{"compound": "θ-TaN(0001), with a full layer of NH in the places of the next N", "system": "band of the bend of NH bonded to three Ta (the highest in wavenumber of 3 such; 3 modes per cell), 0.9 nm² cell", "method": "rev-vdW-DF2", "remark": "such values missed their lab check in r2SCAN+rVV10; an idealized termination", "harmonic wavenumber (intensity-weighted mean) [cm-1]": 770}
{"compound": "the reaction RhF5* → RhF4* + F* on Si-terminated MnP-type RhSi(011) (axes b < a < c) precovered with 7.6 F per nm²", "system": "1.58 nm² cell", "method": "r2SCAN+rVV10//rev-vdW-DF2", "remark": "the same calculation in rev-vdW-DF2 missed its lab check on clean surfaces' barriers; the surface itself rearranges; the layer rearranges into a higher form than its reference, and a lower one may exist; an adsorbed state may be short-lived; the search may have missed a lower arrangement of the layer", "activation barrier from the adsorbed reactant [eV]": 0.19}